two-atom system of uncharged Sc and Tc in free space, lowest electronic state found, spin-unrestricted by scalar-relativistic r2SCAN => ⟨S^2⟩ at 2 Å separation 2.33
two-atom system of uncharged N and Ru in free space, lowest electronic state found, spin-unrestricted by scalar-relativistic r2SCAN => ⟨S^2⟩ at 1 Å separation 0.75, ⟨S^2⟩ at 1.1 Å separation 0.75, ⟨S^2⟩ at 1.2 Å separation 0.75, ⟨S^2⟩ at 1.3 Å separation 0.75, ⟨S^2⟩ at 1.4 Å separation 0.75
an isolated pair of neutral Ge and Ag atoms, lowest electronic state found, spin-unrestricted by scalar-relativistic r2SCAN => ⟨S^2⟩ at 0.3 Å separation 3.76, ⟨S^2⟩ at 0.35 Å separation 0.75, ⟨S^2⟩ at 0.4 Å separation 0.75, ⟨S^2⟩ at 0.45 Å separation 0.76, ⟨S^2⟩ at 0.5 Å separation 0.76, ⟨S^2⟩ at 0.6 Å separation 0.76
two-atom system of uncharged P and Fe in free space, lowest electronic state found, spin-unrestricted by scalar-relativistic r2SCAN => ⟨S^2⟩ at 1.8 Å separation 8.82, ⟨S^2⟩ at 2 Å separation 8.87
an isolated pair of neutral As atoms, lowest electronic state found, spin-unrestricted by scalar-relativistic r2SCAN => ⟨S^2⟩ at 0.6 Å separation 2.04, ⟨S^2⟩ at 0.7 Å separation 0.00, ⟨S^2⟩ at 0.8 Å separation 0.00, ⟨S^2⟩ at 0.9 Å separation 0.00, ⟨S^2⟩ at 1 Å separation 0.00, ⟨S^2⟩ at 1.1 Å separation 0.00
two-atom system of uncharged Mg and Cl in free space, lowest electronic state found, spin-unrestricted by scalar-relativistic r2SCAN => ⟨S^2⟩ at 0.4 Å separation 3.76, ⟨S^2⟩ at 0.45 Å separation 0.76, ⟨S^2⟩ at 0.5 Å separation 0.75, ⟨S^2⟩ at 0.6 Å separation 0.76, ⟨S^2⟩ at 0.7 Å separation 0.76, ⟨S^2⟩ at 0.8 Å separation 0.76
two-atom system of uncharged In and Lu in free space, lowest electronic state found, spin-unrestricted by scalar-relativistic r2SCAN => ⟨S^2⟩ at 0.9 Å separation 6.02, ⟨S^2⟩ at 1 Å separation 6.02, ⟨S^2⟩ at 1.1 Å separation 6.01, ⟨S^2⟩ at 1.2 Å separation 6.01, ⟨S^2⟩ at 1.3 Å separation 6.01, ⟨S^2⟩ at 1.4 Å separation 6.01
two-atom system of uncharged Cu and I in free space, lowest electronic state found, spin-unrestricted by scalar-relativistic r2SCAN => ⟨S^2⟩ at 2.2 Å separation 0.00